First-principles data

Within r2SCAN+rVV10, Ba2BiCl [R-3m] is found to have a barium electric field gradient (Vzz) of 6.90 ×10²¹ V/m², a ηQ(Ba) of 0.00, a Ba NQCC (absolute value) of 39.4 MHz, a max. NQR freq. (Ba) of 19.7 MHz, a bismuth electric field gradient (Vzz) of 17.6 ×10²¹ V/m² and a ηQ(Bi) of 0.00.
Sn2SeS [Pmc21] was studied in r2SCAN+rVV10, where its selenium electric field gradient (Vzz) equals -6.80 ×10²¹ V/m², its ηQ(Se) equals 0.34, its sulfur electric field gradient (Vzz) equals -4.69 ×10²¹ V/m², its ηQ(S) equals 0.16, its S NQCC (absolute value) equals 7.87 MHz and its max. NQR freq. (S) equals 3.95 MHz.
Within r2SCAN, BaPdSi [P21/c] is found to have a barium electric field gradient (Vzz) of 5.25 ×10²¹ V/m², a ηQ(Ba) of 0.65, a Ba NQCC (absolute value) of 29.9 MHz, a max. NQR freq. (Ba) of 16.0 MHz, a palladium electric field gradient (Vzz) of 11.8 ×10²¹ V/m² and a ηQ(Pd) of 0.48.
La3SbPO [P2_1/m, no. 11] was studied in r2SCAN+rVV10, where its antimony electric field gradient (Vzz) equals 6.50 ×10²¹ V/m², its ηQ(Sb) equals 0.06, its Sb NQCC (absolute value) equals 85.4 MHz, its max. NQR freq. (Sb) equals 25.6 MHz, its phosphorus electric field gradient (Vzz) equals 0.82 ×10²¹ V/m² and its ηQ(P) equals 0.80.
Nb8W [I4/mmm] was studied in r2SCAN, where its tungsten electric field gradient (Vzz) equals -0.22 ×10²¹ V/m² and its ηQ(W) equals 0.00.
Within r2SCAN+rVV10, Ta2TeSe8 [I422, no. 97] is found to have a tellurium electric field gradient (Vzz) of 54.4 ×10²¹ V/m² and a ηQ(Te) of 0.00.
HfTi4Mn5 [P4/mmm, no. 123] was studied in r2SCAN, where its hafnium electric field gradient (Vzz) equals -10.3 ×10²¹ V/m², its ηQ(Hf) equals 0.00, its Hf NQCC (absolute value) equals 836 MHz and its max. NQR freq. (Hf) equals 179 MHz.
Mg2NiPd [P4/mmm] was studied in r2SCAN, where its magnesium electric field gradient (Vzz) equals -0.40 ×10²¹ V/m², its ηQ(Mg) equals 0.51, its Mg NQCC (absolute value) equals 1.91 MHz, its max. NQR freq. (Mg) equals 0.546 MHz, its nickel electric field gradient (Vzz) equals 0.92 ×10²¹ V/m² and its ηQ(Ni) equals 0.00.
Mg7Ag2Zn2 [Imm2, no. 44] was studied in r2SCAN, where its silver electric field gradient (Vzz) equals 1.32 ×10²¹ V/m² and its ηQ(Ag) equals 0.35.
C9H21Cl2N3OPt [P-1, no. 2] was studied in r2SCAN+rVV10, where its oxygen electric field gradient (Vzz) equals -13.2 ×10²¹ V/m², its ηQ(O) equals 0.43, its O NQCC (absolute value) equals 8.18 MHz and its max. NQR freq. (O) equals 2.37 MHz.
Within r2SCAN, BeAl2SiN4 [I-42m, no. 121] is found to have a beryllium electric field gradient (Vzz) of 0.154 ×10²¹ V/m², a ηQ(Be) of 0.00, a Be NQCC (absolute value) of 0.197 MHz, a max. NQR freq. (Be) of 0.098 MHz, an aluminum electric field gradient (Vzz) of -0.76 ×10²¹ V/m² and a ηQ(Al) of 0.00.
Within r2SCAN, Ba2SrGa2 [Immm, no. 71] is found to have a barium electric field gradient (Vzz) of 5.00 ×10²¹ V/m², a ηQ(Ba) of 0.17, a Ba NQCC (absolute value) of 28.5 MHz, a max. NQR freq. (Ba) of 14.3 MHz, a strontium electric field gradient (Vzz) of 8.96 ×10²¹ V/m² and a ηQ(Sr) of 0.52.
Within r2SCAN, BaPbSn [P3m1] is found to have a tin electric field gradient (Vzz) of -7.66 ×10²¹ V/m² and a ηQ(Sn) of 0.00.
Within r2SCAN+rVV10, KTlHfTe3 [P21/m] is found to have a potassium electric field gradient (Vzz) of 0.93 ×10²¹ V/m², a ηQ(K) of 0.54, a K NQCC (absolute value) of 1.36 MHz, a max. NQR freq. (K) of 0.710 MHz, a thallium electric field gradient (Vzz) of -6.96 ×10²¹ V/m² and a ηQ(Tl) of 0.50.
La2Pt3InSi4 [P-4m2, no. 115] was studied in r2SCAN, where its lanthanum electric field gradient (Vzz) equals 4.83 ×10²¹ V/m², its ηQ(La) equals 0.74, its La NQCC (absolute value) equals 24.1 MHz, its max. NQR freq. (La) equals 4.85 MHz, its indium electric field gradient (Vzz) equals -11.0 ×10²¹ V/m² and its ηQ(In) equals 0.00.
Within r2SCAN, Mg2ZnMoN4 [I-42m, no. 121] is found to have a nitrogen electric field gradient (Vzz) of 1.87 ×10²¹ V/m², a ηQ(N) of 0.31, a N NQCC (absolute value) of 0.926 MHz and a max. NQR freq. (N) of 0.767 MHz.